Q: What does PBEsol on r²SCAN+rVV10 geometries give for the perovskite compound GdScO3 (coherent (110) layer, biaxial misfit strain u_m = +2%, Pnma phase, pseudo-cubic axes ordered a ≤ b) (remark: not checked against measurements)?
A: The avg. Gd Born effective charge (BEC, aa component) is 4.05 e, the mean gadolinium dynamical effective charge along the b axis is 4.05 e, the average Born effective charge of Gd along the c axis is 3.48 e, the avg. Sc Born effective charge (BEC, aa component) is 4.09 e, the mean scandium dynamical effective charge along the b axis is 4.09 e and the average Born effective charge of Sc along the c axis is 3.93 e.